ZrGeO4 (space group I41/amd) by r2SCAN -> r²SCAN fraction of the positive part of CTE(300 K) compensated by modes with γ_i < 0 26 %, α_V/3 at room temperature (r2SCAN, full QHA) 2.7 ×10⁻⁶ K⁻¹